DFT results

Q: What does r²SCAN give for Tl2ReO5 (space group P321)?
A: The net moment is 0.00 μB per atom.

Task: estimate the r2SCAN+rVV10 result for LaIrO3 (space group Pnma, no. 62).
Answer: net moment 0.00 μB per atom

Task: estimate the band alignment (HSE06, as a correction to r2SCAN+rVV10) result for the (010) CsPrMgTe3 surface (space group Cmcm, no. 63) (against: GaAs) (remark: 4f levels left out).
Answer: barrier for electrons from GaAs by HSE06 at the most stable face 2.44 eV, barrier for holes from GaAs by HSE06 at the most stable face -1.62 eV and limiting barrier from GaAs by HSE06 -1.62 eV

Q: What does a learned potential, on a structure that the potential relaxed and DFT didn't give for RuTaO4 (space group Cmmm)?
A: The volume by a learned potential, on a structure that it relaxed and DFT didn't is 11.12 Å³ per atom, the formation energy by a learned potential, on a structure that it relaxed and DFT didn't is -2.107 eV per atom and the energy above rivals by a learned potential, on a structure that it relaxed and DFT didn't is 98 meV per atom.

Task: estimate the r2SCAN+rVV10 result for K3Sc4Te8 (space group R-3m).
Answer: density 4.39 g/cm³, energy above competing phases 26 meV/atom, cohesive energy 4.05 eV/atom and states at Fermi level 0.16 per eV per atom

Task: estimate the r²SCAN result for AlSiAs (space group P3m1).
Answer: net moment 0.00 μB per atom

Q: What does r²SCAN give for Lu2GeO5 (space group C2/c, no. 15)?
A: The energy of formation is -3.14 eV per atom.

Task: estimate the r²SCAN result for the (101) RbBa2VO5 surface (space group I4/mcm, no. 140).
Answer: surface energy 0.58 J/m²

Q: What does r²SCAN give for LaCoGa (space group P4/nmm, no. 129)?
A: The theoretical band gap is 0.00 eV.

Q: What does r²SCAN give for MgTaRuIr (space group F-43m, no. 216)?
A: The shear modulus is 133 GPa and the Young's modulus is 336 GPa.

Task: estimate the r²SCAN result for Ca3Ho3MnBi2 (space group P-62m, no. 189).
Answer: bulk modulus 42 GPa

Task: estimate the r2SCAN+rVV10 result for CaMg4Se4S (space group I4/m).
Answer: binding energy of a hydrogen-like donor 21.8 meV, orbital radius of a hydrogen-like donor 18.8 Å and static permittivity that screens a point charge 17.3

Task: estimate the r²SCAN result for Co2Ir3 (space group R-3m).
Answer: net moment 0.00 μB per atom

Task: estimate the r2SCAN+rVV10 result for the (110) surface of Cs2SiF6 (space group Fm-3m).
Answer: surface energy 0.26 J/m²

Q: What does r2SCAN+rVV10 give for As2S3 (space group Pmn2_1, no. 31)?
A: The bulk modulus is 18 GPa.
Experimentally, As2S3 (amorphous) has a bulk modulus of 13 GPa.

Task: estimate the r²SCAN result for the (331) Rh3In5GaTe surface (space group Fmm2, no. 42).
Answer: surface energy 1.03 J/m²

Task: estimate the r²SCAN result for ordered Na0.5Li0.5Sr2Co8Al6Si2 (space group P4/mmm, no. 123).
Answer: largest atomic moment 0.56 μB, magnetisation 0.00 T, size of the spin polarisation at Fermi level 0.00 % and lead of parallel spins over the best other order -4 meV per magnetic atom

Q: What does r²SCAN give for the (110) SrCu9Si4 surface (space group I4/mcm, no. 140)?
A: The surface energy is 1.55 J/m².

Task: estimate the r2SCAN0 result for Sr3Y8CuF32 (space group P1, no. 1).
Answer: volume 13.0 Å³ per atom

Q: What does r²SCAN give for Ba4Sr(O2)5 (space group I4/m)?
A: The energy of formation is -2.08 eV per atom.

Task: estimate the r²SCAN result for Ti7O13 (space group C2/m, no. 12).
Answer: bulk modulus 185 GPa

Task: estimate the HSE06 with spin-orbit coupling result for ordered SrTe0.4S0.6 (space group R-3m, no. 166).
Answer: band gap with spin-orbit coupling in HSE06 1.75 eV, spin splitting at the valence edge in HSE06 0.000 meV, linear coefficient of the valence edge's spin splitting in HSE06 0.00 eV Å, share of Rashba's pattern in the valence edge's spins in HSE06 0.00 %, spin splitting at the conduction edge in HSE06 0.000 meV and linear coefficient of the conduction edge's spin splitting in HSE06 0.00 eV Å

Q: What does r²SCAN give for Cu2Cd5InS8 (space group P-42m, no. 111) (remark: the magnetic order is undecided)?
A: The largest atomic moment is 0.19 μB, the magnetisation is 0.00 T, the size of the spin polarisation at Fermi level is 0.00 % and the lead of parallel spins over the best other order is -1 meV per magnetic atom.

Q: What does HSE06, as a correction to r2SCAN+rVV10 give for the (001) surface of CrW2Mo2O15 (space group P-1) (remark: the crystal distorts in a learned potential)?
A: The ionisation energy by HSE06 is 9.70 eV and the electron affinity by HSE06 at the most stable face is 6.52 eV.

Q: What does HSE06+D3 give for GaSiAsS (space group R3m, no. 160)?
A: The volume is 21.3 Å³ per atom.

Q: What does r²SCAN give for Mg3Pd4P (space group P4/nmm, no. 129)?
A: The volume is 15.8 Å³ per atom.

Task: estimate the r²SCAN result for the (041) Ti4CuAu3 surface (space group Pmma, no. 51).
Answer: surface energy 1.64 J/m²

Task: estimate the r²SCAN result for KAg3O4 (space group Pm-3n, no. 223).
Answer: net moment 0.00 μB per atom

Q: What does r²SCAN give for MoP (space group P-6m2)?
A: The shear modulus is 146 GPa and the Young's modulus is 362 GPa.

Q: What does r²SCAN give for LaPtHg6 (space group Cmmm)?
A: The density is 12.82 g/cm³, the energy above competing phases is 103 meV/atom, the cohesive energy is 1.82 eV/atom and the states at Fermi level is 0.45 per eV per atom.

Task: estimate the r²SCAN result for Ti2Nb3S2 (space group I4/mmm, no. 139).
Answer: net moment 0.00 μB per atom

Q: What does r2SCAN+rVV10 give for AsO2 (space group Pna21)?
A: The energy of formation is -1.21 eV per atom.
In the lab, As2O4 (phase not stated) shows a formation enthalpy of -734.8 kJ/mol, or -1.269 eV/atom (298 K).